DFT results

| Crystal | Space group | Theory | Remark | Excess enthalpy over a mechanical mixture of P1 SbPS and P1 BiPS [meV per atom] |
|---|---|---|---|---|
| BiP2S2Sb | P1 | HSE06+D3 | doubtful: the cell and its end members may not have kept one structure | -5.643 |
| Bi3P4S4Sb | P1 | r2SCAN+D3(BJ) | doubtful: the reference from which the result counts may be unsound | -9.717 |